AgReTe4 (silver rhenium telluride) in P21/c, (010)-oriented surface, slab: large by RPBE → RPBE adsorption energy of H -0.06 eV, RPBE adsorption energy of Cl -0.47 eV, DFT-RPBE ΔΔE_ads(H − Cl) 0.41 eV
Co4GaGe3 (cobalt gallium germanide) in R3, (11-20)-oriented surface by RPBE → RPBE adsorption energy of H -0.28 eV, RPBE adsorption energy of S -1.20 eV, DFT-RPBE ΔΔE_ads(H − S) 0.92 eV
MnP-type WP(101) surface by RPBE → RPBE adsorption energy of H -0.78 eV
intermetallic NiPb3(001) surface in Pnma by RPBE (remark: relaxed again to an a axis 8% longer than its try's) → RPBE adsorption energy of H 0.26 eV